1. gas-phase reaction cyclo[CH(CH2CH3)CH2CH2CH2CH2CH2] → cyclo[C(CH2CH3)CH2CH2CH2CH2CH] + H2: r2SCAN+rVV10//ωB97M-V (remark: the same calculation in ωB97M-V missed its lab check on main-group barriers) ΔH‡ at 298 K for one step 415.5 kJ/mol
2. Al₀.₇₅Sc₀.₂₅N:Y (8.33 cat%), layered hexagonal structure with the layers fixed flat, clamped to the wurtzite phase's (0001) plane at +2% biaxial strain, one quasi-random Al32Sc12Y4N48 cell: DFT (LDA) (remark: not checked against measurements) ΔE vs. wurtzite film 115.9 meV per formula unit
3. the gas-phase ion-pair formation e⁻ + GeMe2I → GeMeI⁺ + CH3⁻ + e⁻: B2GP-PLYP-D3(BJ)//ωB97X-D3(BJ) (remark: not checked against measurements) 0 K thermochemical limit for the reaction 10.14 eV
4. a-InGaO (In:Ga = 3:1), Ga atom (bonded to 4 O; 3.74 Å from the defect) at an O vacancy (charge +2; the missing O was bonded to 4 In; nearest metals In at 2.3 Å, In at 2.3 Å, In at 2.5 Å, In at 3.0 Å and In at 3.2 Å): DFT (r2SCAN) (remark: such values missed their lab check; a learned potential made the glass; includes a lasting rearrangement of the glass) ⁷¹Ga quadrupolar coupling constant C_Q 13.1 MHz, quadrupolar asymmetry parameter ηQ 0.21
5. monoclinic InGaZnO₄ (P2/m), Al-for-Ga substitution neighboring interstitial O, Ga and Zn ordered in rows, charge +2, C1 symmetry, local vibrational mode: the 3rd highest of 5, an asymmetric O-O-O stretch: HSE06 at r2SCAN's lattice (remark: its lab check passed, but had no case like this) ω_harm 921 cm^-1
6. gas-phase insertion pathway from SiH₂Cl₂ + SiCl₂ to SiH₂ClSiCl₃: transition-state theory with Eckart tunneling on PW6B95-D3(BJ)//ωB97X-D3(BJ) (remark: the same calculation in ωB97M-V missed its lab check on rates; may be far slower at low pressure) log₁₀ of the second-order rate constant (cm³ molecule⁻¹ s⁻¹) in the infinite-pressure limit at 100 °C -19.7, log₁₀ of the second-order rate constant (cm³ molecule⁻¹ s⁻¹) in the infinite-pressure limit at 200 °C -18.6, log₁₀ of the second-order rate constant (cm³ molecule⁻¹ s⁻¹) in the infinite-pressure limit at 300 °C -17.9, log₁₀ of the second-order rate constant (cm³ molecule⁻¹ s⁻¹) in the infinite-pressure limit at 400 °C -17.4
7. amorphous MoO3 with 4.1 OH per nm² (a model of molybdenum's native oxide), reaction O-H* + HfCl4 → O-HfCl3* + HCl at a full inhibitor layer of butanethiol (bound by BuSH + OH* → C4H9S* + H2O; 4.1 per nm²), less one molecule per cell,, 1.46 nm² cell, gas at 10 Pa: transition-state theory on r2SCAN+rVV10 (remark: not checked against measurements; from a constrained structure, not a true saddle; one patch of a glass that a learned potential made; the products lie above the transition state; the separated products may be too high; with estimated vibrations) log10 of the site-normalized net reaction rate in s⁻¹ at 150 °C, with competing channels neglected 2.8, log10 of the site-normalized net reaction rate in s⁻¹ at 250 °C, with competing channels neglected 4.0, log10 of the site-normalized net reaction rate in s⁻¹ at 350 °C, with competing channels neglected 3.9
8. gas-phase reaction P(OMe)3 + H2O → P(OH)(OMe)2 + MeOH: transition-state theory on CCSD(T)//PBE0-D3(BJ) (remark: not checked against measurements; the barrier from the reactants' complex may be much higher) log10 of the pseudo-first-order rate coefficient (s⁻¹) at 200 °C under 100 Pa of the co-reactant -16.4, log10 of the pseudo-first-order rate coefficient (s⁻¹) at 300 °C under 100 Pa of the co-reactant -13.2, log10 of the pseudo-first-order rate coefficient (s⁻¹) at 400 °C under 100 Pa of the co-reactant -10.9
9. methylated amorphous SiO2 (a model of SiOCH), with 2.8 Si-CH3 and 1.4 OH per nm², reaction nPrCOOH → C4H7O2* + H* (by O-H scission, opening one of the surface's Si-O bonds; nPrCOOH = butanoic acid), 1.45 nm² cell, gas at 10 Pa: transition-state theory on HSE06-D3(BJ)//r2SCAN+rVV10 (remark: r2SCAN+rVV10 missed its lab check on sticking probabilities; one patch of a glass that a learned potential made; the product can fall back, so it assumes a further step that takes 1 s; the slab may have a lower form; with estimated vibrations) log10 of the site-normalized net reaction rate in s⁻¹ at 150 °C, with competing channels neglected -14.3, log10 of the site-normalized net reaction rate in s⁻¹ at 250 °C, with competing channels neglected -14.4, log10 of the site-normalized net reaction rate in s⁻¹ at 350 °C, with competing channels neglected -14.5, log10 of the site-normalized net reaction rate in s⁻¹ at 450 °C, with competing channels neglected -14.5
10. 4H-SiC, O at an interstitial site neighboring O at an interstitial site, 4H polytype, charge -2, atom: O with 1 C at 1.44 Å and 2 Si at 1.63 to 2.09 Å, part of the defect: DFT (r2SCAN) QTAIM atomic charge of O in the ground state -1.44 e
11. interstitial O₂ molecule in 3:1:1 amorphous In-Ga-Zn oxide (ratio In:Ga:Zn): HSE06 (relaxed in HSE06) (remark: a learned potential made the glass; not checked against measurements, and a related check on crystals missed) (0/-2) transition level SD over void-adjacent sites 0.17 eV, (0/-1) transition level SD over void-adjacent sites 0.27 eV, (-1/-2) transition level SD over void-adjacent sites 0.18 eV
12. a-WO₃ surface (4.1 OH nm⁻²) representing the native oxide of tungsten, tetrakis(dimethylamido)hafnium adsorbed on a full inhibitor layer of trimethoxy(propyl)silane (bound by Si(nPr)(OMe)3 + H* → SiC5H13O2* + CH4O; 2.0 per nm²), 1.46 nm² cell: r2SCAN+rVV10 (remark: not checked against measurements; its electronic state is in doubt; may be too low, as electrons probably enter the slab's coarsely sampled conduction band; one patch of a glass that a learned potential made; the adsorbed precursor has a lower state, perhaps behind a barrier) E_ads of the molecule (negative = bound) -0.65 eV
13. VSi2 (P6222), (10-10) surface, outer planes as cut: Si2/Si/V2/Si at depths of 0.0/0.6/1.3/2.0 Å: RPBE//rev-vdW-DF2 (remark: not checked against measurements) work function 4.31 eV; vs experimental value: VSi2 (P6222): work function 3.2 eV (298 K)
14. gaseous HONO⁺, doublet, cation of: nitrous acid: ωB97X-D3(BJ) internuclear distance of the O–H bond 0.990 angstrom, smallest nitrogen-oxygen bond distance 1.132 angstrom, longest N–O bond distance 1.287 angstrom
15. cyclo-CH(CH₂CH₃)CH₂CH₂CH₂CH₂_ads at the Rh(111) surface: rev-vdW-DF2 (remark: this method missed its lab check on binding energies) adsorption free energy in the harmonic approximation at 200 °C and 10 Pa 0.33 eV, adsorption free energy in the harmonic approximation at 300 °C and 10 Pa 0.59 eV, adsorption free energy in the harmonic approximation at 400 °C and 10 Pa 0.84 eV
16. gas-phase ion-pair formation e⁻ + SMe → H2CS⁺ + H⁻ + e⁻, parent molecule: methanethiyl radical: PBE0-D3(BJ)//ωB97X-D3(BJ) (remark: not checked against measurements) 0 K thermochemical limit for the reaction 10.94 eV
17. gas-phase dissociation In(C5Me5) → In + C5Me5: PBE0-D3(BJ)//ωB97X-D3(BJ) (remark: not checked against measurements) energy required to break the bond at T = 0 K 2.75 eV
18. GaN, Ni at an interstitial site, charge +2, spin 1, about C3v symmetry, nucleus: Ni with 6 N at 2.08 to 2.33 Å and 6 Ga at 2.29 to 2.63 Å, part of the defect and with the most spin: r2SCAN on HSE06 geometries (remark: transition-metal guests' couplings missed their lab check; the orbital term is left out, and may be large) dipolar hyperfine parameter T for ⁶¹Ni (A∥ = A_iso + 2T) 3.50 MHz
19. amorphous HfO₂ surface bearing 6.7 OH groups per nm², reaction [C5H7O2]* + HfCp2Me2 → Me* + [C5H7O2]Hf(C5H5)2Me* (HfCp2Me2 = bis(cyclopentadienyl)dimethylhafnium) at a full inhibitor layer of acetylacetone (enol) (bound by Hacac + OH* → C5H7O2* + H2O; 3.3 per nm²), 1.19 nm² cell, gas at 10 Pa: transition-state theory on HSE06-D3(BJ)//r2SCAN+rVV10 (remark: not checked against measurements; a higher saddle may lie on the way; an unconfirmed saddle; one patch of a glass that a learned potential made; with estimated vibrations) Arrhenius activation energy at 250 °C, relative to the adsorbed state 1.83 eV, log10 of the rate constant from the adsorbed state in s⁻¹ at 250 °C -6.3, log₁₀ of the forward reaction rate per surface site (s⁻¹) at 250 °C, back reaction ignored -14.4
20. one selenium atom on free-standing single-layer hexagonal BN containing a single boron vacancy: HSE06-D3(BJ) on r2SCAN+rVV10 geometries (remark: r2SCAN+rVV10 missed the one such barrier measured; only between two bound sites, not for getting free; leaving the opening costs more; partly strain, at r2SCAN+rVV10's lattice constant) barrier to cross the sheet from the site where it first adsorbs 3.39 eV
21. Y-substituted polar orthorhombic Hf₀.₅Zr₀.₅O₂ with Y on 6.25% of cation sites and 1.56% of the O sites vacant to compensate it, (111) film at +2% biaxial strain, one quasi-random Hf15Zr15Y2O63 cell, single domain, axis 1 the long one and 3 along the polarization as counted from fluorite: r2SCAN+rVV10 (remark: not checked against measurements) piezoelectric stress coefficient e33 -1.33 C/m², piezoelectric stress coefficient e31 -2.12 C/m², piezoelectric stress coefficient e32 -1.86 C/m², piezoelectric stress coefficient e15 -0.31 C/m², piezoelectric stress coefficient e24 0.70 C/m²
22. gas-phase dissociative ionization e⁻ + Ni(CO)3(PMe3) → Ni(CO)3⁺ + PMe3 + 2 e⁻: B2GP-PLYP-D3(BJ)//ωB97X-D3(BJ) (remark: not checked against measurements; the double hybrid and the other functionals disagree) 0 K thermochemical limit for the reaction 11.60 eV
23. N adlayer on the Si-terminated NiSi₂(111) surface, 1.15 nm² cell: rev-vdW-DF2 (remark: the surface itself rearranges; lies above a mixture of thinner and denser layers in rev-vdW-DF2; may be far too high, as forms that rebuild the surface were set aside) work function for an areal density of 3.5 adsorbates per nm² 5.12 eV, mean net charge per adsorbate from Bader analysis, coverage 3.5 per nm² -1.97 e, work function for an areal density of 7.8 adsorbates per nm² 4.89 eV, mean net charge per adsorbate from Bader analysis, coverage 7.8 per nm² -2.07 e
24. reaction Ru(C6H6)* + O* → Ru(cyclo[CCHCHCHCHCH])* + OH* on Ru(10-15): rev-vdW-DF2 (remark: this method missed its lab check) Ea relative to separately adsorbed reactants 1.78 eV
25. cubic OsSi (Pm3̄m), disorder due to antisite defects, long-range order parameter 0.75, where 1 is ordered and 0 random: DFT-PBEsol (remark: the lattice partly rebuilt itself on relaxing) D_calc 13.7 g cm⁻³, volume dilatation referred to a perfect lattice of as many sites (uncertain by no less than 0.5 percentage points) 4.1 %
26. dissociation of BCl₂I into BCl₂ and I in the gas phase: PBE0-D3(BJ)//ωB97X-D3(BJ) (remark: not checked against measurements) energy required to break the bond at T = 0 K 3.41 eV
27. gas-phase ion-pair formation e⁻ + Al(nPr)Cl → AlCl⁻ + nPr⁺ (rearranged) + e⁻: PBE0-D3(BJ)//ωB97X-D3(BJ) (remark: not checked against measurements) 0 K thermochemical limit for the reaction 8.30 eV
28. dissociative ionization of gaseous Fe(CO)₅ by electron impact to give Fe(CO)₄ + CO⁺ + 2 e⁻: PBE0-D3(BJ)//ωB97X-D3(BJ) (remark: the double hybrid and the other functionals disagree; a ground state's spin is unsure) 0 K thermochemical limit for the reaction 15.56 eV
29. germanium (space group Fd-3m) substitutionally doped with phosphorus to 2.0×10²⁰ atoms/cm³ (0.463 atomic percent), periodic array of neutral dopants, at the undoped r2SCAN lattice, no spin-orbit coupling, conduction band edge taken at L: DFT (r2SCAN) (remark: the same calculation in HSE06 missed its lab check; the sampled k-points may miss some valleys) optical band gap widening (undoped host, same electron concentration, jellium background) 0.298 eV, optical effective mass for the same electron doping modelled by a uniform neutralising background instead of dopants 0.135 m₀, unscreened plasma energy ħω_p of the undoped host at the same electron density in jellium 1.44 eV
30. diffusion of the interstitial H along the (211) twin boundary in C11b WSi2: DFT-PBEsol (remark: not checked against measurements) migration barrier along [12̄0] 0.45 eV, migration barrier along [215̄] 0.45 eV, lowest-direction migration energy relative to bulk 0.08 eV, migration barrier in the easiest direction minus the bulk's, plus the segregation energy -0.79 eV
31. uncovered Mo(110) compared with a SiOCH surrogate, methylated amorphous SiO₂ carrying 2.8 Si-bound CH₃ and 1.4 OH per nm², initial uptake of tricarbonyl(trimethylenemethane)ruthenium after the inhibitor bis(dimethylamino)dimethylsilane (100 Pa; a layer with a one-molecule gap in each cell wherever it stays, which leaves SiOCH with none), precursor at 10 Pa: transition-state theory on rev-vdW-DF2//r2SCAN+rVV10 (no better than guessing on published processes) (remark: this method missed its lab check on sticking probabilities; first steps on ideal surfaces, not a film's selectivity; one patch of a glass that a learned potential made; the slab may have a lower form; this approach missed its lab check on selectivity; uptake on Mo(110) may be too high; uptake on SiOCH may be too low) log10 of the uptake selectivity for Mo(110) over SiOCH (ratio of rates) at 150 °C 11.3
32. the reaction C2H5* → CH3CH* + H* on Cu(111): rev-vdW-DF2 (remark: not checked against measurements) ΔE_rxn (species adsorbed separately) 0.64 eV